First-principles data

Within r2SCAN+rVV10, Fm-3m ScAs(100) on I4/mmm In(101) is found to have a W_sep of 0.886 J m⁻², a minimum atom–atom distance between film and substrate of 2.80 Å and a work function difference (film minus the substrate) of 0.302 eV. Within r2SCAN+rVV10, CsCl-type NdZn(111) on a rhombohedral Sr2NBr(10-14) substrate (remark: this method failed a lab check: work of separation) is found to have a W_sep of 1.03 J m⁻². Within r2SCAN+rVV10, fcc Pt(111) on an orthorhombic Ag2BaSnSe4(010) substrate (remark: this method failed a lab check: work of separation) is found to have a W_sep of 1.69 J m⁻². Within r2SCAN+rVV10, cubic Fe(110) on a rhombohedral TlBiTe2(0001) substrate (remark: this method failed a lab check: work of separation) is found to have a W_sep of 1.54 J m⁻². Within r2SCAN+rVV10, RuAl(110)/NaF(110) (remark: this method failed a lab check: a work of adhesion's change between two substrates) is found to have a W_sep of 0.560 J m⁻², an adhesion energy W_ad (capped at twice the metal's surface energy) of 0.558 J m⁻² and a contact angle of 142 deg. Within r2SCAN+rVV10, cubic GeTe(110) on a perovskite PrScO3(001) substrate is found to have a W_sep of 1.07 J m⁻², a minimum atom–atom distance between film and substrate of 1.90 Å and an interfacial dipole energy of 1.78 eV. Within r2SCAN+rVV10, NiAl(110) on Ga-ended Ti2GaC(0001) (211 MAX structure) is found to have a W_sep of 2.79 J m⁻², an adhesion energy W_ad (capped at twice the metal's surface energy) of 2.79 J m⁻², a contact angle of 66.7 deg and an interfacial distance of 2.10 Å. hexagonal ZnS(10-10) [4H polytype] on a wurtz-kesterite Ag2ZnSiS4(010) substrate was studied in r2SCAN+rVV10, where its W_sep equals 0.555 J m⁻², its minimum atom–atom distance between film and substrate equals 2.34 Å and its interfacial dipole energy equals 0.0122 eV.